Computed values

VO₂(M1) [P2₁/c, #14], temperature: 300
functional: r2SCAN+U
four-phonon scattering fraction for heat-carrying modes at 300 K from the Boltzmann transport equation with r2SCAN+U: 9.3 %
r2SCAN+U BTE phonon MFP at 50% thermal conductivity accumulation at 300 K: 5.2 nm